Calculated properties

the Zn–Ge pair (neutral atoms, isolated) (in the lowest electronic state located) was studied in scalar-relativistic r²SCAN, where its E(next) − E(lowest) for the electron configurations found at R = 0.35 Å equals 0.25 eV, its E(next) − E(lowest) for the electron configurations found at R = 0.4 Å equals 0.78 eV, its E(next) − E(lowest) for the electron configurations found at R = 0.45 Å equals 0.13 eV, its E(next) − E(lowest) for the electron configurations found at R = 0.5 Å equals 0.33 eV, its E(next) − E(lowest) for the electron configurations found at R = 0.9 Å equals 0.52 eV and its E(next) − E(lowest) for the electron configurations found at R = 1 Å equals 0.37 eV.
Within scalar-relativistic r²SCAN, the Mo–Pd pair (neutral atoms, isolated) (in the lowest electronic state located) is found to have an E(next) − E(lowest) for the electron configurations found at R = 0.7 Å of 0.43 eV, an E(next) − E(lowest) for the electron configurations found at R = 0.8 Å of 0.78 eV, an E(next) − E(lowest) for the electron configurations found at R = 0.9 Å of 0.64 eV, an E(next) − E(lowest) for the electron configurations found at R = 1 Å of 0.44 eV, an E(next) − E(lowest) for the electron configurations found at R = 1.1 Å of 0.09 eV and an E(next) − E(lowest) for the electron configurations found at R = 1.2 Å of 0.06 eV.
Within scalar-relativistic r²SCAN, the Co–Sb pair (neutral atoms, isolated) (in the lowest electronic state located) is found to have an E(next) − E(lowest) for the electron configurations found at R = 0.35 Å of 0.08 eV, an E(next) − E(lowest) for the electron configurations found at R = 0.45 Å of 0.59 eV, an E(next) − E(lowest) for the electron configurations found at R = 0.7 Å of 0.50 eV, an E(next) − E(lowest) for the electron configurations found at R = 0.8 Å of 0.32 eV, an E(next) − E(lowest) for the electron configurations found at R = 0.9 Å of 0.45 eV and an E(next) − E(lowest) for the electron configurations found at R = 1 Å of 0.22 eV.
Within scalar-relativistic r²SCAN, the Sb–La pair (neutral atoms, isolated) (in the lowest electronic state located) is found to have an E(next) − E(lowest) for the electron configurations found at R = 1.1 Å of 0.61 eV, an E(next) − E(lowest) for the electron configurations found at R = 1.2 Å of 0.70 eV, an E(next) − E(lowest) for the electron configurations found at R = 1.3 Å of 0.66 eV, an E(next) − E(lowest) for the electron configurations found at R = 1.4 Å of 0.53 eV, an E(next) − E(lowest) for the electron configurations found at R = 1.5 Å of 0.29 eV and an E(next) − E(lowest) for the electron configurations found at R = 1.6 Å of 0.19 eV.
the Pd–Ir pair (neutral atoms, isolated) (in the lowest electronic state located) was studied in scalar-relativistic r²SCAN, where its E(next) − E(lowest) for the electron configurations found at R = 1.2 Å equals 0.42 eV, its E(next) − E(lowest) for the electron configurations found at R = 1.3 Å equals 0.46 eV, its E(next) − E(lowest) for the electron configurations found at R = 1.4 Å equals 0.80 eV, its E(next) − E(lowest) for the electron configurations found at R = 1.6 Å equals 0.88 eV, its E(next) − E(lowest) for the electron configurations found at R = 1.8 Å equals 0.48 eV and its E(next) − E(lowest) for the electron configurations found at R = 2 Å equals 0.11 eV.
the In–Sb pair (neutral atoms, isolated) (in the lowest electronic state located) was studied in scalar-relativistic r²SCAN, where its E(next) − E(lowest) for the electron configurations found at R = 2 Å equals 0.45 eV, its E(next) − E(lowest) for the electron configurations found at R = 2.2 Å equals 0.16 eV, its E(next) − E(lowest) for the electron configurations found at R = 2.4 Å equals 0.61 eV and its E(next) − E(lowest) for the electron configurations found at R = 2.6 Å equals 0.18 eV.
the V–Ga pair (neutral atoms, isolated) (in the lowest electronic state located) was studied in scalar-relativistic r²SCAN, where its E(next) − E(lowest) for the electron configurations found at R = 0.8 Å equals 0.58 eV, its E(next) − E(lowest) for the electron configurations found at R = 0.9 Å equals 0.01 eV, its E(next) − E(lowest) for the electron configurations found at R = 1 Å equals 0.51 eV, its E(next) − E(lowest) for the electron configurations found at R = 1.1 Å equals 0.83 eV, its E(next) − E(lowest) for the electron configurations found at R = 1.2 Å equals 0.67 eV and its E(next) − E(lowest) for the electron configurations found at R = 1.3 Å equals 0.28 eV.
Within scalar-relativistic r²SCAN, the O–Co pair (neutral atoms, isolated) (in the lowest electronic state located) is found to have an E(next) − E(lowest) for the electron configurations found at R = 0.2 Å of 0.35 eV, an E(next) − E(lowest) for the electron configurations found at R = 0.45 Å of 0.77 eV, an E(next) − E(lowest) for the electron configurations found at R = 0.5 Å of 0.92 eV, an E(next) − E(lowest) for the electron configurations found at R = 0.8 Å of 1 eV, an E(next) − E(lowest) for the electron configurations found at R = 0.9 Å of 0.87 eV and an E(next) − E(lowest) for the electron configurations found at R = 1 Å of 0.80 eV.
Within scalar-relativistic r²SCAN, an isolated pair of neutral Al and Mo atoms (lowest electronic state found) is found to have an E(next) − E(lowest) for the electron configurations found at R = 2 Å of 0.29 eV, an E(next) − E(lowest) for the electron configurations found at R = 2.2 Å of 0.43 eV and an E(next) − E(lowest) for the electron configurations found at R = 2.4 Å of 0.13 eV.
the I–Re pair (neutral atoms, isolated) (in the lowest electronic state located) was studied in scalar-relativistic r²SCAN, where its E(next) − E(lowest) for the electron configurations found at R = 1.8 Å equals 0.57 eV, its E(next) − E(lowest) for the electron configurations found at R = 2 Å equals 0.92 eV, its E(next) − E(lowest) for the electron configurations found at R = 2.2 Å equals 0.47 eV and its E(next) − E(lowest) for the electron configurations found at R = 2.4 Å equals 0.07 eV.
an isolated pair of neutral P and Re atoms (lowest electronic state found) was studied in scalar-relativistic r²SCAN, where its E(next) − E(lowest) for the electron configurations found at R = 0.3 Å equals 0.62 eV, its E(next) − E(lowest) for the electron configurations found at R = 0.35 Å equals 0.32 eV, its E(next) − E(lowest) for the electron configurations found at R = 0.4 Å equals 0.33 eV, its E(next) − E(lowest) for the electron configurations found at R = 0.6 Å equals 0.17 eV, its E(next) − E(lowest) for the electron configurations found at R = 0.7 Å equals 0.38 eV and its E(next) − E(lowest) for the electron configurations found at R = 0.8 Å equals 0.11 eV.
the Ta–Ir pair (neutral atoms, isolated) (in the lowest electronic state located) was studied in scalar-relativistic r²SCAN, where its E(next) − E(lowest) for the electron configurations found at R = 1 Å equals 0.54 eV, its E(next) − E(lowest) for the electron configurations found at R = 1.1 Å equals 0.33 eV, its E(next) − E(lowest) for the electron configurations found at R = 1.2 Å equals 0.03 eV, its E(next) − E(lowest) for the electron configurations found at R = 1.3 Å equals 0.07 eV, its E(next) − E(lowest) for the electron configurations found at R = 1.4 Å equals 0.06 eV and its E(next) − E(lowest) for the electron configurations found at R = 1.5 Å equals 0.03 eV.
Within scalar-relativistic r²SCAN, the Ti–Pb pair (neutral atoms, isolated) (in the lowest electronic state located) is found to have an E(next) − E(lowest) for the electron configurations found at R = 1.1 Å of 0.26 eV, an E(next) − E(lowest) for the electron configurations found at R = 1.2 Å of 0.40 eV, an E(next) − E(lowest) for the electron configurations found at R = 1.3 Å of 0.16 eV, an E(next) − E(lowest) for the electron configurations found at R = 1.4 Å of 0.01 eV, an E(next) − E(lowest) for the electron configurations found at R = 1.5 Å of 0.69 eV and an E(next) − E(lowest) for the electron configurations found at R = 1.6 Å of 0.40 eV.
Within scalar-relativistic r²SCAN, the Fe–W pair (neutral atoms, isolated) (in the lowest electronic state located) is found to have an E(next) − E(lowest) for the electron configurations found at R = 0.8 Å of 0.66 eV, an E(next) − E(lowest) for the electron configurations found at R = 0.9 Å of 0.57 eV, an E(next) − E(lowest) for the electron configurations found at R = 1 Å of 0.30 eV, an E(next) − E(lowest) for the electron configurations found at R = 1.1 Å of 0.01 eV, an E(next) − E(lowest) for the electron configurations found at R = 1.2 Å of 0.07 eV and an E(next) − E(lowest) for the electron configurations found at R = 1.3 Å of 0.12 eV.
the B–Ag pair (neutral atoms, isolated) (in the lowest electronic state located) was studied in scalar-relativistic r²SCAN, where its E(next) − E(lowest) for the electron configurations found at R = 1.6 Å equals 0.27 eV and its E(next) − E(lowest) for the electron configurations found at R = 1.8 Å equals 0.33 eV.
an isolated pair of neutral Sc and Se atoms (lowest electronic state found) was studied in scalar-relativistic r²SCAN, where its E(next) − E(lowest) for the electron configurations found at R = 0.45 Å equals 0.03 eV, its E(next) − E(lowest) for the electron configurations found at R = 0.5 Å equals 0.74 eV, its E(next) − E(lowest) for the electron configurations found at R = 0.6 Å equals 0.75 eV, its E(next) − E(lowest) for the electron configurations found at R = 0.7 Å equals 0.71 eV, its E(next) − E(lowest) for the electron configurations found at R = 0.9 Å equals 0.49 eV and its E(next) − E(lowest) for the electron configurations found at R = 1 Å equals 0.80 eV.